DFT results

Compound, System, Theory, Remark, QCC C_Q for In-115 [MHz], Quadrupolar asymmetry parameter ηQ
a-InGaZnO4 (cooling rate 270 K/ps), "In atom (with a share of the trapped electrons; neighbours O at 2.17, 2.23, 2.35 and 2.37 Å; nearest metal Ga at 2.71 Å; 1.99 Å from the defect) at an O vacancy (charge 0; the missing O was bonded to 1 In and 2 Ga; nearest metals Ga at 1.7 Å, In at 2.0 Å, Ga at 2.1 Å, Ga at 3.0 Å and Zn at 3.3 Å)", HSE06 on r²SCAN geometries, "such values missed their lab check, which had only other elements; a learned potential made the glass", 267, 0.34